## CuGaAl in F-43m, no. 216
SevenNet-0 (machine-learned potential) results
compression modulus: 92 GPa

## Ag$_2$InGaSe$_4$ in I-42m, no. 121
PET-OMat-S (machine-learned potential) results
compression modulus: 48 GPa

## Hf$_4$AuGa in I422, no. 97
PET-MAD-S 1.6 (machine-learned potential) results
compression modulus: 117 GPa

## Ti$_3$Te in Cmcm, no. 63
GGA-PBEsol results
compression modulus: 122 GPa

## HfTiGe$_2$Si$_2$ in C2, no. 5
GGA-PBEsol results
compression modulus: 137 GPa

## Lu$_2$S in P4/nmm, no. 129
MACE-MPA-0 (machine-learned potential) results
compression modulus: 64 GPa

## Fe$_6$BSi$_2$ in P-62m, no. 189
MACE-MPA-0 (machine-learned potential) results
compression modulus: 188 GPa

## CsKNa$_2$Te$_2$ in P-3m1, no. 164
GGA-PBEsol results
compression modulus: 16 GPa

## CsKLi$_2$Sn$_2$S$_4$ in Cm, no. 8
PET-OMAD-S (machine-learned potential) results
compression modulus: 18 GPa

## Be$_4$Te$_3$O in P-43m, no. 215
GGA-PBEsol results
compression modulus: 78 GPa

## NaLiLaScTe$_4$ in P2/m, no. 10
PET-OMat-S (machine-learned potential) results
compression modulus: 29 GPa

## B$_3$N$_2$P in I-4m2, no. 119
LDA results
compression modulus: 280 GPa

## TaGeAs in P3$_2$12, no. 153
rev-vdW-DF2 results
compression modulus: 140 GPa

## Ba5SSe4 in Immm
PET-OMat-S (machine-learned potential) results
compression modulus: 36 GPa

## TiMnRhSn in F-43m, no. 216
GGA-PBEsol results
compression modulus: 204 GPa

## CsKS$_2$ in Imm2, no. 44
GGA-PBEsol results
compression modulus: 14 GPa

## Ca$_4$YScS$_6$ in C2/m, no. 12
MACE-MPA-0 (machine-learned potential) results
compression modulus: 64 GPa

## Rb$_4$I$_3$BrF$_4$ in Amm2, no. 38
PET-MAD-S 1.6 (machine-learned potential) results
compression modulus: 21 GPa

## VWRhPd in Pmmm
GGA-PBEsol results
compression modulus: 274 GPa

## KHI2 in I4/mcm
PET-OMat-S (machine-learned potential) results
compression modulus: 9 GPa

## Si3Ge2Sn in I-4m2
vdW-DF3-opt2 results
compression modulus: 70 GPa

## NbAg3 in P4/nmm
GGA-PBEsol results
compression modulus: 131 GPa

## Ti$_4$TaV$_3$C$_4$ in R3m, no. 160
PET-OMAD-S (machine-learned potential) results
remark: doubtful: the cell is unstable against strain in DFT
compression modulus: 169 GPa

## Hf2FeCoAl8 in I4/mmm
PET-OMat-S (machine-learned potential) results
compression modulus: 115 GPa

## Zr$_3$TiO in Pm-3m, no. 221
SevenNet-l3i5 (machine-learned potential) results
compression modulus: 138 GPa

## TiMoNiAl in F-43m, no. 216
PET-OMat-S (machine-learned potential) results
compression modulus: 155 GPa

## LiAg$_2$NbSeS$_3$ in Cm, no. 8
PET-OMat-S (machine-learned potential) results
compression modulus: 18 GPa

## Zr$_2$TiAg$_3$Zn$_3$In$_3$ in Cmm2, no. 35
r²SCAN results
compression modulus: 100 GPa

## NaAg$_2$BiBr$_4$Cl$_2$ in P1, no. 1
PET-OMat-S (machine-learned potential) results
compression modulus: 13 GPa

## Sr3Al2MoO9 in P-3m1
PET-MAD-S 1.6+D3(BJ) (machine-learned potential) results
compression modulus: 173 GPa

## Cr3Si-type Ta$_3$Pt
MACE-MPA-0 (machine-learned potential) results
compression modulus: 305 GPa

## W$_2$SiGe in P2/m, no. 10
HSE results
compression modulus: 223 GPa